{"compound": "orthorhombic Y3GaO6(110) grown on cubic manganese sulfide (100)", "method": "r2SCAN+rVV10", "work of separation per unit area [J/m2]": 1.00, "shortest interatomic distance across the interface [Å]": 2.13, "interface dipole [eV]": -1.59}
{"compound": "trigonal CaO2H2(0001) grown on rhombohedral barium hexafluoronickelate(IV) (11-20)", "method": "r2SCAN+rVV10", "work of separation per unit area [J/m2]": 0.37, "shortest interatomic distance across the interface [Å]": 1.72, "interface dipole [eV]": -2.08}
{"compound": "cubic aluminum phosphide (110) grown on cubic rubidium chloride (100)", "method": "r2SCAN+rVV10", "work of separation per unit area [J/m2]": 0.31, "shortest interatomic distance across the interface [Å]": 2.30, "interface dipole [eV]": 1.88}
{"compound": "tin(100)/B-ended scandium diboride (11−21) (aluminium diboride structure) stack", "method": "r2SCAN+rVV10", "interface separation energy [J/m2]": 1.91, "work of adhesion (capped at twice the metal surface energy) [J/m2]": 1.19, "Young–Dupré contact angle [°]": 0, "interfacial spacing d [Å]": 2.10}